Computed values

compound & symmetry & theory & remark & result \\
\hline
Ag₆Al₆Ca & Immm & r2SCAN & - & total magnetic moment per atom 0.00 μ_B/atom \\
CdZnPb2As4 & I-4 & r²SCAN+rVV10 & - & mean free path above which phonons carry half of the heat at 300 K (Boltzmann transport, r²SCAN) 232.8 nm; Γ_4ph/Γ_total of heat-carrying phonons at 300 K (r2SCAN, BTE) 25.2 % \\
CaLa₂Sb₂(310) slab & P4/mbm & r²SCAN+rVV10 & - & specific surface energy 1.01 J/m² \\
Rb₃Se₂Te & P-62m & G₀W₀@r²SCAN & or more & maximum eigenvalue of the G0W0 electron effective mass tensor 50 m_0 \\
BiO₄Sc & P2/c & r2SCAN & - & volume per atom 12.6 Å³ per atom \\
GaMoO₄ & I4₁md & HSE06, on the structure from r²SCAN & - & ion-clamped dielectric constant 5.23 \\
La₃S₂Te & P-3m1 & r²SCAN+rVV10 & - & E_form -2.24 eV per atom \\
Bi₃OSr₆ & Cmc2₁ & r²SCAN+rVV10 & - & compression modulus 27 GPa \\